[LAK] Ga₄C [R3̄m, No. 166]: DOS near EF (about ±0.4 eV) = 0.178 states/eV per atom
[WC] Na3As-type sodium antimonide, +0.75% (0001) biaxial strain: CBM effective mass = 0.07 m_0
[DFT-PBEsol] InGa4BN6 [Cm]: CBM effective mass = 0.19 m_0
[DFT-PBE] KNaGeAs₂ [Ima2, No. 46], -0.5% (001) biaxial strain: calculated minimum direct band gap = 0.736 eV
[DFT-PBE] CdSnN2 [P-4m2]: cell volume per atom = 16.1 Å3/atom
[DFT-PBEsol] HfSn₃S₄O₄ [Cmmm, No. 65]: DOS near EF (about ±0.4 eV) = 0.158 states/eV per atom
[DFT (LDA)] ordered In₀.₅Ga₀.₅Bi [R3m, No. 160], -0.8% (0001) biaxial strain: cell volume per atom = 33.4 Å3/atom
[DFT-PBEsol] WTeS, sheet: electron affinity (EA) = 3.48 eV
[DFT-PBEsol] Fe₂CoNiB₄ [Pm, No. 6], -1% (100) biaxial strain: DOS near EF (about ±0.2 eV) = 0.490 states/eV per atom, spin polarisation of the electronic states near the Fermi level = -58.15 %, largest on-site spin moment = 0.680 μB, ΔE vs. the undeformed cell = 2.414 meV/atom, average of the two in-plane principal stresses (tension taken as positive) = -5.278 GPa
[PBE0] wurtz-stannite Ag₂CdGeS₄: calculated bandgap energy = 2.51 eV [experiment: Ag2CdGeS4 (orthorhombic, Pna2_1, Pna21): band gap 2.32 eV]
[rSCAN] Sc₂AlGaO₆ [Cm, No. 8], -2.4% (010) biaxial strain: calculated bandgap energy = 3.48 eV
[DFT (LDA)] VW2N3 [R32], R32 order with 58% unlike pairs: cell volume per atom = 9.3 Å3/atom